{"formula": "P4 Ta1", "sg": "P4/mmm", "xc": "DFT-r2SCAN", "density of states within about 0.2 eV of the Fermi level [states/eV per atom]": 0.388}